DFT results

Calculations on the reaction [C4H9S]* + AlMe2(OiPr) → Me* + [C4H9S]AlMe(OiPr)* (AlMe2(OiPr) = isopropoxodimethylaluminium) at a full inhibitor layer of butanethiol (bound by BuSH → C4H9S* + ½ H2; 5.7 per nm²), less one molecule per cell, on clean (0001) surface of ruthenium (in-plane cell area 1.57 nm²) with rev-vdW-DF2//r2SCAN+rVV10 (remark: not checked against measurements) yield a reaction energy (from the separated reactants to the adsorbed products) of -0.94 eV.
Calculations on the dissociation step *CHCHC → *CHC + *CH on the (321) facet of Mo with optB88-vdW//rev-vdW-DF2 (remark: not checked against measurements) yield a reaction energy (each species adsorbed separately) of -0.24 eV.
Calculations on the reaction O-H* + Hf(NMe2)4 → O-Hf(NMe2)3* + HNMe2 (Hf(NMe2)4 = tetrakis(dimethylamido)hafnium) at a full inhibitor layer of 2,2,6,6-tetramethyl-3,5-heptanedione (enol) (bound by Hthd + OH* → C11H19O2* + H2O; 1.4 per nm²), less one molecule per cell, on non-crystalline SiO2 with 4.1 surface OH groups per square nanometer (in-plane cell area 1.45 nm²) with HSE06-D3(BJ)//r2SCAN+rVV10 (remark: not checked against measurements; one patch of a glass that a learned potential made; other bonds change too; the slab has a lower form) yield a reaction energy (from the separated reactants to the adsorbed products) of -3.52 eV and a reaction energy (from the separated reactants to the separated products) of -1.69 eV.
Calculations on the reaction Rh(hfac)(CO)* → Rh(hfac)* + CO* on Rh(211) (hfac: hexafluoroacetylacetonate) with optB88-vdW//rev-vdW-DF2 (remark: this method puts whole depositions too far uphill) yield a reaction energy (each species adsorbed separately) of -0.12 eV.